## Rh2AgGe [Pm-3m]
r2SCAN meta-GGA results
density: 10.97 g/cm³
mean distance to the nearest neighbour: 2.576 Å
lattice constant a: 6.162 Å